an O vacancy with 2 N in place of 2 O beside it near the interface of amorphous SiO2 on amorphous InGaZnO4 (model 2), 0.5 Å into the amorphous InGaZnO4 from interface 2 by HISS (remark: one site in one model; involves a charge at which two N have bonded as N2 or its anion; a nearby site is lower; a lower state of another sort isn't counted; the defect moves or rebonds away from this site; includes a wider rearrangement of the stack; an unsure charge correction; the same calculation in HSE06 missed its lab check) → ε(+3/0) − E_VBM, a-InGaZnO4 2.55 eV